First-principles data

Co2OSeI2 [Pmm2]; r2SCAN+rVV10; net spin moment: 0.46 μ_B/atom